Computed values

According to rev-vdW-DF2//r2SCAN+rVV10, the reaction Al* + 3 F* + 3 HI(g) → Al vacancy + AlI3(g) + 3 HF(g) at a top Al atom (originally bonded to 3 O and 3 F) on fluorinated α-Al2O3(0001), θ(F) = 15.3 nm⁻² (simulation cell with a 1.37 nm² cross-section parallel to the surface) (remark: r2SCAN+rVV10 missed its lab check on which materials etch) has an overall reaction energy per atom removed of 5.02 eV.